DFT results

Compound & Symmetry & System & Functional & Remark & Result & observed \\
\hline
SrCaZr$_2$O$_6$ & Pmc2$_1$ & - & r²SCAN & - & volume per atom 13.4 A^3/atom & - \\
Sc$_2$O$_2$S & C2/c & - & r²SCAN & without LO-TO splitting & highest-frequency Γ mode without LO–TO splitting 612 cm-1 & - \\
rock-salt GaN & Fm-3m & ε_[001] = +1%, uniaxial & HSE & - & calculated band gap 1.78 eV & unstrained GaN (hexagonal): band gap 3.4 eV (298 K, direct, approximate) \\
CaYIr2 & P4/mmm & - & SG4 & - & volume per atom 19.2 A^3/atom & - \\
InAl3P3As & Pmm2 & at 3 GPa & HSE & - & calculated min. direct gap 2.245 eV & - \\
Sn2PtSe6 & P-31m & +1.5% biaxial strain in the (0001) plane & rVV10 & - & lowest optical phonon frequency at Γ (imaginary shown as negative) 54.73 cm-1 & - \\
In$_2$GeCl$_2$Br$_2$ & Immm & - & r2SCAN+rVV10 & without LO-TO splitting & highest-frequency Γ mode without LO–TO splitting 213 cm-1 & - \\
GaAl2PN2 & P3m1 & - & HSEsol & - & calculated band gap 0.00 eV & - \\
CoWF$_6$ & R-3 & - & PET-OMat-S (machine-learned potential) & - & K$_0$ 27 GPa & - \\
MgScCo3Ni & R3m & - & r²SCAN & - & magnetic moment per atom 0.67 μB/atom & - \\
SnPt$_3$Se$_8$ & C2/m & - & r2SCAN+D3(BJ) & - & lowest optical phonon frequency at Γ (imaginary shown as negative) 25.76 cm-1 & - \\
Zn4SeS3F4 & P1 & - & r2SCAN+D3(BJ) & - & direction-averaged optical dielectric constant 3.361; direction-averaged n(0) 1.833 & - \\
K$_2$AuBi & Cmcm & - & PBEsol+D3(BJ) & - & calculated band gap 1.02 eV & - \\
RbLiHfF$_6$ & P312 & - & GGA-PBEsol & - & elastic stiffness coefficient c$_{33}$ 33.80 GPa; elastic stiffness coefficient c$_{44}$ 11.93 GPa; isotropic Poisson ratio (VRH) 0.300; polycrystalline longitudinal sound velocity 3.101 km s⁻¹; S-wave velocity of the polycrystalline material 1.657 km s⁻¹; Debye temperature from elastic constants 213.7 K & - \\
PbSi$_5$C$_4$Ge$_2$ & P3m1 & - & HSE12s & - & near-Fermi-level density of states (DOS, window half-width ≈ 0.4 eV) 0.104 states/eV per atom & - \\
SrLaZnNbO6 & P1 & - & GGA-PBEsol & - & lowest optical phonon frequency at Γ (imaginary shown as negative) 48.13 cm-1; direction-averaged optical dielectric constant 5.160; direction-averaged n(0) 2.272 & - \\